formula & space group & case & functional & remark & result \\
\hline
H$_2$* on hfac-precovered Rh(211) (2.2 hfac/nm²) & - & 1.78 nm² cell, hfac: hexafluoroacetylacetonate & rev-vdW-DF2 & it may split as it lands; the search may have missed a lower arrangement of the layer & d(H_ads–Rh_surf), shortest 1.70 Å; H-H bond length of the adsorbed species 0.91 Å \\
InMe3 adsorbed on α-cristobalite SiO2(101) with 4.9 NH2 per nm² & - & intact molecule, surface coverage 0.61 nm^-2 & HSE06-D3//r²SCAN+rVV10 & not checked against measurements; the surface is metastable, as it has a lower form & adsorption energy, negative when adsorption is favourable -1.18 eV \\
excess sulfur atom in a-Ti$_{35}$Si$_{22}$N$_{43}$ & - & in one cell, at the highest saddle of the easiest endless path, with nearby atoms Ti 2.29, Ti 2.30, Si 2.39, Ti 2.46, Si 2.59 Å away, without zero-point energy & RPBE on rescaled r²SCAN geometries & not checked against measurements; a site's energy may be too low, if the glass itself settled; for H in metallic glasses such barriers are mostly above the measured ones; a learned potential made the glass & activation energy for diffusion 3.39 eV \\
monoclinic O$_2$Zr & - & Ir-for-Zr substitution, charge +3, spin 2, about C1 symmetry, nucleus: O with 1 Ir at 1.94 Å and 3 Zr at 2.31 to 2.76 Å, 1.94 Å from the atom with the most spin & DFT-HSE06 & - & ¹⁷O A$_{iso}$ -8.10 MHz; electron–nuclear dipolar coupling constant T for ¹⁷O (A∥ = A$_{iso}$ + 2T) -6.29 MHz; ¹⁷O quadrupolar coupling constant C$_Q$ -3.96 MHz; EFG asymmetry (V$_{xx}$ − V$_{yy}$)/V$_{zz}$ 0.72; Voronoi atomic spin population ρ 0.290 electrons; local s-channel spin population (PAW-sphere projection) 0.006 electrons \\
InAs(001)-β2(2×4), clean & - & reaction H2S(g) → SH* + H* (dissociative adsorption; SH goes to the In atom and H to the As atom) at a threefold atom at the trench's edge and the dimer atom that it bears (bare In and bare As), periodic surface cell, 2.96 nm² & r²SCAN+rVV10 & this method missed its lab check on barriers & forward reaction barrier from the adsorbed state 0.67 eV; relative energy of the transition state (zero = separated reactants) 0.01 eV; E$_a$,rev 0.92 eV \\
PbF$_2$(111) in the β phase & - & ligand transfer F* + SiCl2(CH3)2 → Cl* + SiFCl(CH3)2, which hands Cl to a top Pb atom (originally bonded to 7 F), 1.35 nm^2 surface supercell & ωB97M-V//r²SCAN+rVV10 & r2SCAN+rVV10 missed its lab check on barriers; a barrierless path may exist; a lower path may exist; a more strongly bound state lies off this path & overall activation barrier including product desorption (maximum energy increase from any state to a subsequent one) 0.19 eV \\
tetragonal Al$_3$Ti & I4/mmm & bound P–vacancy pair, with the vacancy on the Ti site,, P with 3 Ti and 9 Al neighbors, one Al leaving its site to form the antisite Al_Ti, incl. vacancy formation, μ_P from PH$_3$ consumed and H$_2$ released, μ_Ti from pure Ti & RPBE on rescaled r²SCAN geometries & not checked against measurements & heat of solution without zero-point correction 1.89 eV; ZPE-corrected solution energy (ZPE from r2SCAN) 1.70 eV \\
rutile TiO2 & P42/mnm & Os on Ti's site, net spin 1 μB at charge -1 and 0 μB at charge -2 & DFT-HSE06 & the spin is unsure; depends on the cell's size; the host also self-traps holes; such energies were too low in their lab check & photon energy of vertical emission on hole capture at charge -2, if radiative 2.54 eV \\
reaction Ti(N(CH3)2)3Cp(g) + 11 AlH(CH3)2(g) → TiAl(s) + 10 Al(CH3)3(g) + 3 HCN(g) + 7/2 H2(g) & - & - & rev-vdW-DF2 & this method missed its lab check, putting depositions too far uphill & electronic reaction energy ΔE$_r$ -0.16 eV; ΔG$_{rxn}$ (200 °C, each gas at 1 bar) -3.50 eV; ΔG$_{rxn}$ (300 °C, each gas at 1 bar) -4.19 eV; ΔG$_{rxn}$ (400 °C, each gas at 1 bar) -4.86 eV \\
bare Au(111) facet & - & reaction SiH2Cl2 → SiH2Cl* + Cl* (dissociative adsorption), periodic surface cell, 1.16 nm² & r²SCAN+rVV10 & - & Bader charge on the reacting Si atom in the transition state 2.31 e; Bader charge on the reacting Cl atom in the transition state -0.52 e \\
h-BN & - & pair made of a C-for-B substitution and an Al-for-B substitution, at the measured lattice, charge 0, spin 1/2, about C1 symmetry, nucleus: C with 3 N at 1.37 to 1.43 Å, part of the defect and with the most spin & DFT-HSE06 & - & ¹³C Fermi contact term a 129 MHz; b(¹³C) (where A∥ = a + 2b) 64.3 MHz; Voronoi atomic spin population ρ 0.535 electrons; local s-channel spin population (PAW-sphere projection) 0.029 electrons; integrated p spin density inside the atomic PAW sphere 0.332 electrons \\
ZB AsGa & - & Gd-for-Ga substitution, charge state q = 0 & PBEsol (partly with r²SCAN force constants) + T-matrix & not checked against measurements; from a small supercell, whose images affect the defect strongly & first (lowest) phonon-scattering resonance frequency, from phase shifts, whether sharp or broad 1.1 THz \\
Al vacancy near the interface of SiO$_2$ on the polar faces of Al$_{0.25}$Ga$_{0.75}$N & - & 1.4 Å into the Al$_{0.25}$Ga$_{0.75}$N from interface 2 (N-face (000$\bar{1}$) Al$_{0.25}$Ga$_{0.75}$N against SiO$_2$), site bonded to 4 N & HISS & one site in one model; the defect moves or rebonds away from this site; includes a wider rearrangement of the stack; the same calculation in HSE06 missed its lab check & (+4/+3) charge transition level above the VBM of Al$_{0.25}$Ga$_{0.75}$N 0.03 eV; (+1/0) charge transition level above the VBM of Al$_{0.25}$Ga$_{0.75}$N 2.13 eV; (0/-1) charge transition level above the VBM of Al$_{0.25}$Ga$_{0.75}$N 2.17 eV \\
Cl elimination from cyclo[CH(SiCl$_2$)CHCHCHCH]* to cyclo[CH(SiCl)CHCHCHCH]* + Cl* on C49-TiSi$_2$(021) with Si termination (axes a < c < b) & - & - & r²SCAN+rVV10//rev-vdW-DF2 & not checked against measurements & reaction energy relative to isolated adsorbed species, without coadsorbate interactions -0.82 eV \\
monoclinic HfO2 & P21/c & interstitial F, charge -1 & HSE06 (partly with r²SCAN force constants) + T-matrix & not checked against measurements; the defect's scattering is probably a little low; a charged defect's resonance can depend on the cell's size; the host's anharmonic force constants fit less well than usual & first (lowest) phonon-scattering resonance frequency, from phase shifts, whether sharp or broad 4.8 THz \\
amorphous HfO2 on amorphous InGa3Zn2O8 & - & Hf atom (bonded to 8 O at 2.00 to 2.60 Å; 3.4 Å from the defect's centre; 3.0 Å into the amorphous HfO2 from the interface) at an O vacancy with added N (charge +5; 0.3 Å into the amorphous HfO2 from the interface) in a stack & PBEsol ΔSCF on HSE06 geometries & atoms' shifts narrowly missed their lab check; one small model of the interface; includes a wider rearrangement of the stack; atoms move off their sites; the frozen core made Hf's shifts 21% too large in test molecules & ΔBE(Hf 4f) vs. the interior mean of defect-free amorphous HfO$_2$ 0.64 eV; initial-state (IS) core-level shift ΔE$_{IS}$ of Hf 4f, with the mean binding energy inside the defect-free amorphous HfO$_2$ taken as zero 0.71 eV; Hf 4f binding energy shift arising from final-state effects, relative to the average line inside the amorphous HfO$_2$ in the absence of the defect -0.07 eV \\
reaction Ru(Me-amd)2(CO)2* → Ru(Me-amd)(CO)2* + Me-amd* on Ru(0001) precovered with 12.6 Si per nm² & - & 1.59 nm² cell, Me-amd: N,N'-dimethylacetamidinate & r²SCAN+rVV10//rev-vdW-DF2 & the same calculation in rev-vdW-DF2 missed its lab check on clean surfaces' barriers; the layer has a lower arrangement that the search missed; the surface itself rearranges; the search may have missed a lower arrangement of the layer; the path may rise further; only an estimate, as no saddle converged & E$_{TS}$ − E(gas-phase reactant) -1.00 eV \\
polar orthorhombic (Pca21) ZrO2 with Ba on 6.25% of the cation sites and compensating vacancies on 3.12% of the O sites & - & (001) film at +2% biaxial strain, one quasi-random Zr30Ba2O62 cell & r²SCAN+rVV10 & - & ⟨δ$_{polar}$⟩ of the anions from fluorite sites 0.260 Å \\
the product complex of the gas-phase protolysis MoH2(EtCp)2 + N2H4 → MoH2(NH2NH)(EtCp) + EtCpH & - & singlet; EtCpH: 1-ethylcyclopentadiene & PBE0-D3(BJ)//ωB97X-D3(BJ) & not checked against measurements & ΔH(298 K) relative to separated reactants 86.9 kJ mol⁻¹ \\
SiH3 adsorbed on Ru/Si-terminated CsCl-type RuSi(110) precovered with 12.3 F per nm² & - & 0.97 nm² cell & r²SCAN+rVV10//rev-vdW-DF2 & the same calculation in rev-vdW-DF2 missed its lab check on clean surfaces; the surface itself rearranges; the layer rearranges into a lower form than its reference; may include a further rebuilding of the surface & E$_f$ (vs. SiH$_4$(g), H$_2$(g)) -0.75 eV; ΔΔE_ads vs. clean surface (positive = weaker binding) 0.71 eV \\
reaction SiH3N(CH3)2* → N(CH3)2* + SiH3* on Co/Si-terminated CoSi(100) precovered with 3.2 Me-amd per nm² & - & 1.56 nm² cell, Me-amd: N,N'-dimethylacetamidinate & rev-vdW-DF2 & this method missed its lab check on clean surfaces' barriers; it may split as it lands; the layer has a lower arrangement that the search missed; only an estimate, as no saddle converged & energy barrier for the surface reaction from the adsorbed initial state 1.84 eV \\
isolated Mo adatom on strained Al(111) (in-plane ε$_{xx}$ = ε$_{yy}$ = −1.5%) & - & - & transition-state theory on r²SCAN+rVV10 & not checked against measurements; a lower site may have been missed; functionals disagree on its spin; the prefactor is assumed, and may be tenfold off & per-path rate constant for adatom exchange with a surface atom at 25 °C 3.9 s⁻¹; per-path rate constant for adatom exchange with a surface atom at 100 °C 970 s⁻¹; per-path rate constant for adatom exchange with a surface atom at 250 °C 530000 s⁻¹; per-path rate constant for adatom exchange with a surface atom at 400 °C 1.7e+07 s⁻¹ \\
aqueous oxidation of the Ge-Ge bond of GeH2-Ge on an edge of a ten-atom cage cut from germanium and capped with H, as on a (100) face (a cluster model of germanium) by H2O2 & - & 3 additional explicit water molecules, 1 M etchant, single-step oxidation & PBE0-D3(BJ)/SMD//B3LYP-D4 & this method missed its lab check; the change with temperature is unreliable; B3LYP-D4 and ωB97M-V disagree, so the saddle may be misplaced; ωB97M-V's barriers for Ge and SiGe are far above those from measured etch rates & log10 of the per-bond transition state theory rate in s⁻¹ at 80 °C in 1 M etchant -10.6 \\
Si dangling bond back-bonded to two Si and one O near the HfO$_2$/Si(001) interface & - & 0.6 Å into the Si from interface 2, the lower (001) face of Si against HfO2, total charge 0, reaction: among the atoms of Si• + HF, a step that breaks Hf-F and O-Hf and forms Si-F & DFT-HSE06 & one path at one site in one model; the reactants have a lower arrangement; not checked against measurements & energy of the reaction-path starting point relative to the neutral dangling bond and HF at infinite separation -0.41 eV \\